DFT results

Compound & Symmetry & Theory & CBM effective mass [m₀] \\
\hline
Mg4MoW3N8 & Imm2 & GGA-PBEsol & 0.58 \\